| crystal | space group | case | method | remark | result |
|---|---|---|---|---|---|
| wurtzite ZnO | P6₃mc | nearest-neighbor Ag_Zn–Mg_Zn pair, charge +1, spin 1, about C1 symmetry, nucleus: O with 3 Zn at 2.02 to 2.03 Å and 1 Ag at 2.13 Å, 2.13 Å from the atom with the most spin, mean of 2 alike | DFT-HSE06 | - | ¹⁷O A_iso -26.2 MHz; ¹⁷O anisotropic hfi parameter (A∥ − a)/2 -32.1 MHz; eQV_zz/h at the ¹⁷O nucleus -7.49 MHz; ηQ 0.03; Voronoi atomic spin population ρ 0.407 electrons; Ns↑ − Ns↓ in the atom's PAW sphere 0.009 electrons |
| bilayer of GaSe-type Ga2SSe (S-Ga-Ga-Se from the bottom) on GaSe-type Ga2SSe (Se-Ga-Ga-S from the bottom) with its upper layer shifted 5/6 of the cell's long diagonal from AbbA AccA stacking | - | sites lettered from the bottom, anions in capitals, AbbA BaaB is at 1/3 | r2SCAN+rVV10 | not checked against measurements | ΔE relative to AbbA BaaB stacking 44.93 meV per unit cell; vdW gap d_vdW (atomic plane to atomic plane) 3.548 Å |
| TiC | Fm-3m | Arᵢ, alternative low-energy site, Ar kicks out a host C atom and occupies its site, coordinated by 6 Ti and 13 C, 0.06 Å from the nearest ideal C position, with host C displaced off-lattice | DFT-r2SCAN | - | shortest argon-titanium distance 2.44 Å; shortest argon-carbon distance 2.75 Å |
| ZnO:Mn (P63mc, [Mn] = 2.6×10²¹ cm⁻³, 6.25% of Zn sites) | - | periodically doped with neutral impurities, r2SCAN cell parameters from before doping, excluding SOC | LAK on r2SCAN geometries | not checked against measurements | total magnetization per dopant atom 5 μB; Mn local moment 4.42 μB; contribution of Mn's neighbours to the magnetic moment 0.25 μB |